Within DFT (PBE), In on the Si site (InSi) in SiGe in P3m1 (1 in 18) (remark: doubtful) is found to have an energy of substitution of 0.67 eV.
As on the Si site (AsSi) (next to 2 Co and 2 Ni) in Ni2CoSi6 in Immm (1 in 24) was studied in DFT (PBE) (remark: doubtful: it includes the strain energy of another functional's geometry), where its energy of substitution equals 1.11 eV.